Computed values

Task: estimate the TM result for tetragonal Co1 Ni1 (P4/nmm) (superlattice with 2/2 periodicity).
Answer: DOS near E_F (about ±0.4 eV) 1.064 states/eV per atom, spin polarization ratio near the Fermi energy -69.84 % and maximum spin magnetic moment on a single atom 1.719 μB
Measurements on Co1 Ni1 (Fm-3m) find an ordered moment of 1.8 μB (for Co, neutron diffraction).

Task: estimate the OFR2 result for hexagonal molybdenum phosphide.
Answer: DOS near E_F (about ±0.4 eV) 0.411 states/eV per atom

Q: What does MS0 give for tetragonal Cu1 Ge1 P1 Zr1 (P4/nmm)?
A: The DOS near E_F (about ±0.4 eV) is 0.164 states/eV per atom.

Task: estimate the r²SCAN-L result for orthorhombic Ir1 Pt1 W2 (Pmm2) (superlattice with 1/1 periodicity).
Answer: DOS near E_F (about ±0.4 eV) 0.541 states/eV per atom

Task: estimate the PBEsol result for trigonal C2 Ge1 Sn1 V4 (P-3m1) (superlattice with 2/2 periodicity).
Answer: DOS near E_F (about ±0.4 eV) 0.717 states/eV per atom, modulus of rigidity (Hill average) 100.2 GPa, VRH Young's modulus 254.0 GPa, VRH Poisson's ratio 0.268, v_L (polycrystal) 6.690 km/s and shear sound speed (polycrystalline) 3.767 km/s

Task: estimate the MS-PBEl result for orthorhombic As1 W1 (Pnma).
Answer: DOS near E_F (about ±0.4 eV) 0.494 states/eV per atom

Q: What does HSE06 give for monoclinic Ag2 Cd1 Ga1 In1 Zn1 (Pm) (superlattice with 2/2 periodicity) (remark: doubtful: the cells may differ in a second way, such as a distortion that only some of them made, so their differences needn't come from the stated change)?
A: The DOS near E_F (about ±0.4 eV) is 0.216 states/eV per atom.

Q: What does r2SCAN give for monoclinic Bi1 Ru2 Sb1 (P2₁/c) (superlattice with 2/2 periodicity)?
A: The DOS near E_F (about ±0.4 eV) is 0.786 states/eV per atom.

Task: estimate the SCAN result for tetragonal As1 Cu2 P1 Zr8 (P422) (superlattice with 1/1 periodicity).
Answer: DOS near E_F (about ±0.4 eV) 0.858 states/eV per atom

Q: What does PBEsol+SOC give for orthorhombic Co4 Nb1 Ti1 (Pmma) (superlattice with 2/2 periodicity)?
A: The DOS near E_F (about ±0.4 eV) is 1.562 states/eV per atom, the maximum spin magnetic moment on a single atom is 0.588 μB and the max. abs. orbital moment on a single atom is 0.040 μB.

Q: What does PBEsol give for orthorhombic Al2 Co1 Pt2 (Imm2)?
A: The DOS near E_F (about ±0.4 eV) is 0.720 states/eV per atom.

Task: estimate the HSE06 result for La2CoPdGe4Si2 (P4mm) (2 + 2 superlattice).
Answer: DOS near E_F (about ±0.4 eV) 0.269 states/eV per atom

Q: What does v2-sregTM give for tetragonal Ru1 Sn2 (I4/mcm)?
A: The DOS near E_F (about ±0.4 eV) is 0.661 states/eV per atom.

Q: What does PBEsol give for tetragonal Al1 Ba1 Ga3 (I4mm)?
A: The DOS near E_F (about ±0.4 eV) is 0.288 states/eV per atom.

Q: What does LDA give for rhombohedral Mo2 Nb3 Ti2 (R-3m)?
A: The DOS near E_F (about ±0.4 eV) is 1.184 states/eV per atom.

Q: What does BEEF-vdW give for MnFeAl4 (P4/mmm)?
A: The DOS near E_F (about ±0.4 eV) is 0.488 states/eV per atom, the spin polarization ratio near the Fermi energy is -47.85 % and the maximum spin magnetic moment on a single atom is 1.133 μB.

Task: estimate the PBEsol result for hexagonal scandium antimonide (P6₃/mmc).
Answer: DOS near E_F (about ±0.4 eV) 0.263 states/eV per atom

Task: estimate the v2-sregTM result for RuIn2 (P4/mmm).
Answer: DOS near E_F (about ±0.4 eV) 0.494 states/eV per atom

Task: estimate the M11-L result for trigonal Nb1 Pt1 Se3 Te1 (P3m1).
Answer: DOS near E_F (about ±0.4 eV) 0.373 states/eV per atom

Q: What does vdW-DF3-opt2 give for tetragonal Au1 Cu1 Ge2 La1 (I-4m2)?
A: The DOS near E_F (about ±0.4 eV) is 0.268 states/eV per atom.

Task: estimate the PBEsol result for hexagonal Au1 Ba4 Pt2 Zn1 (P-6m2).
Answer: DOS near E_F (about ±0.4 eV) 0.751 states/eV per atom

Q: What does r2SCAN give for tetragonal indium bismuthide (P4/nmm) (remark: doubtful: it relaxed to a cell whose proportions differ from the given one's by over 8%)?
A: The DOS near E_F (about ±0.4 eV) is 0.287 states/eV per atom.

Task: estimate the LDA+SOC result for tetragonal C1 Hf2 N2 Zr2 (I-4m2) (superlattice with 1/1 periodicity).
Answer: DOS near E_F (about ±0.4 eV) 0.522 states/eV per atom

Task: estimate the PBEsol result for rhombohedral Ca2 Co3 Pb1 (R-3m).
Answer: DOS near E_F (about ±0.4 eV) 1.130 states/eV per atom, spin polarization ratio near the Fermi energy -53.80 % and maximum spin magnetic moment on a single atom 1.261 μB

Task: estimate the vdW-DF-cx result for orthorhombic Co1 Rh1 Si1 Ti1 (Cmme) (superlattice with 1/1 periodicity).
Answer: DOS near E_F (about ±0.4 eV) 0.622 states/eV per atom, spin polarization ratio near the Fermi energy 4.39 % and maximum spin magnetic moment on a single atom 0.116 μB

Q: What does r2SCAN give for monoclinic Co1 Sb1 Ti2 (P2₁/m)?
A: The DOS near E_F (about ±0.4 eV) is 0.713 states/eV per atom.

Task: estimate the HSE06 result for tetragonal Au1 Mg1 Pt1 Ta1 (P4mm) (superlattice with 1/1 periodicity).
Answer: DOS near E_F (about ±0.4 eV) 0.418 states/eV per atom

Task: estimate the SCAN+rVV10 result for orthorhombic Cu2 Mg1 S2 Se2 Sn1 (P222) (superlattice with 2/2 periodicity).
Answer: DOS near E_F (about ±0.4 eV) 0.204 states/eV per atom

Q: What does PBEsol give for orthorhombic Al1 Ga1 Ta6 (Amm2) (superlattice with 1/1 periodicity)?
A: The DOS near E_F (about ±0.4 eV) is 0.594 states/eV per atom.

Q: What does PBEsol give for tetragonal Ga2 Pt2 Y1 (P4/nmm)?
A: The DOS near E_F (about ±0.4 eV) is 0.492 states/eV per atom.

Q: What does LDA give for TaNbS4 (P-3m1) (4 + 4 superlattice)?
A: The DOS near E_F (about ±0.4 eV) is 0.684 states/eV per atom.

Q: What does vdW-DF3-opt1 give for tetragonal Ge1 Nb1 O4 (P-42₁m) (superlattice with 2/2 periodicity)?
A: The DOS near E_F (about ±0.4 eV) is 0.267 states/eV per atom.